DFT results

Experimentally, CdS (phase not stated) has a band gap of 2.4 eV (bulk crystal). When rock-salt CdS (space group Fm-3m) is calculated with PBE0@PBE, the calculated VBM–CBM gap is 1.81 eV.

We ran PBEsol on Fe₃ReGe₈ (space group C222, orthorhombic) and found that its calculated VBM–CBM gap is 0.00 eV.

In experiments on Ga0.5In0.5Sb (alloy, F-43m), the band gap is 0.34 eV. When GaInSb2 (space group P3m1) is calculated with MS2, the calculated VBM–CBM gap is 0.00 eV.

When Ga₄ScYN₆ (space group Cm, monoclinic) is calculated with HSE06, the calculated VBM–CBM gap is 3.75 eV.

We ran GFN1-xTB (tight binding) on a 2D sheet of TiSSe (same cell size and shape as MoSSe) and found that its calculated VBM–CBM gap is 0.49 eV.

We ran r²SCAN on pyrochlore Lu2Ti2O7 (space group Fd-3m) and found that its calculated VBM–CBM gap is 3.07 eV.

When NiCoGeSi (space group Pmn2₁, orthorhombic) (under biaxial strain of -3.6% in the (001) plane) is calculated with PBE, the calculated VBM–CBM gap is 0.00 eV.

When NiCo₂NbSi₂ (space group Pmn2₁, orthorhombic) is calculated with PBE, the calculated VBM–CBM gap is 0.00 eV.

We ran PBE on ZnHgTe₂ (space group P4̄m2, tetragonal) (under uniaxial strain of -1.5% in the [001] direction) (remark: doubtful: the gap is so narrow that the bands may be crossed or inverted) and found that its calculated VBM–CBM gap is 0.08 eV.

When HfNb2N3 (space group P4/mmm) (at 6 GPa) is calculated with SCAN, the calculated VBM–CBM gap is 0.00 eV.

When TiZr₂N₃ (space group Immm, orthorhombic) is calculated with TPSS, the calculated VBM–CBM gap is 0.00 eV.

As measured, unstrained BaTiO3 (Pm-3m) has a band gap of 3.41 eV (thermal gap from high-temperature equilibrium conductivity (above 600 C), conductivity minimum vs PO2). We ran GW (G₀W₀@PBEsol) on cubic barium titanate (under biaxial strain of +2.4% in the (111) plane) and found that its calculated VBM–CBM gap is 2.82 eV.

When HfPtS4 (space group P2/m) is calculated with HSE03, the calculated VBM–CBM gap is 1.19 eV.

We ran PBE on ReCrCa₂O₆ (space group Fm3̄m, cubic) (same cell size and shape as Sr₂CrReO₆) (remark: doubtful) and found that its calculated VBM–CBM gap is 0.00 eV.

When Hf₂SrBaO₆ (space group P4/mmm, tetragonal) (+1.5% equibiaxial strain in (001), other strain components zero) is calculated with PBEsol, the calculated VBM–CBM gap is 3.51 eV.

We ran PBEsol on gold(III) oxide (space group Fdd2, orthorhombic) (at 6 GPa) and found that its calculated VBM–CBM gap is 0.97 eV.